Task: estimate the LAK on r2SCAN geometries result for the P63mc phase of ZnO incorporating 2.6×10²¹ Hf atoms per cm³ in place of 6.25% of its Zn atoms (without spin-orbit coupling, r2SCAN cell size and shape kept as before doping, periodically spaced neutral dopants, local point group 3m) (remark: the same calculation in HSE06 missed its lab check; another form is close in energy, and other methods may prefer it).
Answer: computed shift in bandgap energy from the undoped to the doped crystal (host-like band edges) -0.151 eV

Q: What does DFT (PBEsol) give for the band of the antisymmetric Ti-Cl stretch of Cl bonded to Ti (mixed with the bend of OH bonded to Hf and Ti; Hf-O stretch of OH bonded to Hf and Ti; the higher in wavenumber of 2 such; one mode per cell) at the reacting site after the step Hf-O-H* + TiCl4 → Hf-O-TiCl3* + HCl (earlier: HfCl4 binds at O-H and loses Cl as HCl, then H2O replaces the grafted group's Cl with OH, releasing HCl (three times)) on α-cristobalite SiO$_{2}$(101) surface with 4.9 single silanol groups per nm² (cell covering 1.6 square nanometres) (remark: not checked against measurements; the product may have lower forms; rough, from few k-points)?
A: The IR band intensity per simulation cell (sum over both field directions parallel to the surface) is 7.7 km/mol.

Task: estimate the harmonic transition-state theory on rev-vdW-DF2 result for the reaction CH3C(C)CH* → CH3CC* + CH* on Al/Cu-terminated θ-CuAl2(101) (remark: this method missed its lab check on barriers).
Answer: log10 k$_{fwd}$ (s⁻¹) at 200 °C -3.3, log10 k$_{fwd}$ (s⁻¹) at 300 °C -0.5, log10 k$_{fwd}$ (s⁻¹) at 400 °C 1.5 and log10 of the backward rate constant in site⁻¹ s⁻¹ at 300 °C and unit coverages 7.6

Q: What does rev-vdW-DF2 give for the reaction Hf(N(CH3)2)3(Cp)* → Hf(N(CH3)2)3* + (Cp)* on Si-terminated HfSi(210) (axes b < c < a) (remark: this method puts whole depositions too far uphill)?
A: The surface reaction energy ΔE, each adsorbate in its own cell is -1.59 eV.

Q: What does RPBE on r2SCAN geometries give for the recoil ejection of SH from the surface of monolayer MoS$_{2}$ with 1.4 H per nm² added (center-of-mass impulse on SH along the outward normal, with its S atom 1.06 Å below the highest atom and 3 S-Mo bonds to the substrate, cell area 1.40 nm², T = 0 K) (remark: not checked against measurements)?
A: The energy to remove a neutral SH fragment to infinity without any relaxation is 2.42 eV.

Task: estimate the hybrid DFT (HSE06) result for substitutional Sr on the Zr site in PZO in Pbam, #55 (remark: a further charge may be stable).
Answer: highest stable charge state 0.00 e and lowest stable net charge -2 e

Q: What does r2SCAN+rVV10 give for polar orthorhombic (Pca21) ZrO$_{2}$ with Ca on 6.25% of the cation sites and compensating vacancies on 3.12% of the O sites (epitaxially strained to the (001) plane of the polar phase at 0% biaxial strain, in its own lowest-energy orientation, single Zr$_{30}$Ca$_{2}$O$_{62}$ SQS) (remark: not checked against measurements; the polar phase is strongly distorted; the best-oriented polar phase is strongly distorted)?
A: The energy referenced to the polar Pca21 film is 0.0 meV per formula unit.

Task: estimate the DFT (r2SCAN) result for an O atom (neighbours In at 2.08 Å (which has 4 O), In at 2.11 Å (6 O), Zn at 2.11 Å (4 O), In at 2.25 Å (6 O); 2.93 Å from the defect) at an O vacancy with one H 4.0 Å away (charge 0; as H on metal; the missing O was bonded to 3 In and 1 Ga; the metals nearest to the vacant site are In at 1.8 Å, In at 1.9 Å, In at 2.5 Å, In at 3.3 Å and In at 3.4 Å) in amorphous In-Ga-Zn oxide (In:Ga:Zn = 4:1:1) (remark: a learned potential made the glass; it may ionize in a larger cell; this form is never the stable one in HSE06).
Answer: s contribution to the local spin moment in the PAW sphere 0.007 electrons and atomic p spin population (PAW sphere) 0.079 electrons